Simulation summary

monoclinic BiSbTe3 [No. 10], Pd_i defect, ordered alloy by r2SCAN+rVV10 => distance between Pd and its nearest neighbor Te in the 0 charge state 2.67 Å